DFT results

We ran r2SCAN meta-GGA on a N interstitial defect adjacent to a substitutional Bi impurity in diamond cubic elemental silicon in Fd$\bar{3}$m, No. 227 (charge state +1, Cs symmetry) and found that its ⟨d(N–Si)⟩ (defect N, 3 neighbors, 64-site cell, 1 k-point) is 1.733 Å and its net μ$_{spin}$ is 1 μB.